Q: What does hybrid DFT (HSE06) give for Y₃GaC (Pm3̄m, no. 221) (remark: doubtful: differences from other cells or methods may come from unequal k-meshes, smearings or other settings; without LO-TO splitting)?
A: The highest Γ-point phonon frequency is 360 1/cm.

Q: What does PBEsol+D4 give for ordered Cs₀.₅K₀.₅H (R3m, no. 160) (cell parameters taken from CsRbH₂) (remark: without LO-TO splitting)?
A: The highest Γ-point phonon frequency is 722 1/cm.

Task: estimate the DFT (r2SCAN) result for NaCuC2 (P4/mmm) (+1% biaxial strain in the (110) plane) (remark: without LO-TO splitting).
Answer: highest Γ-point phonon frequency 1971 1/cm

Q: What does rVV10 give for Cu2CrS4 (P-42m) (remark: without LO-TO splitting)?
A: The highest Γ-point phonon frequency is 452 1/cm.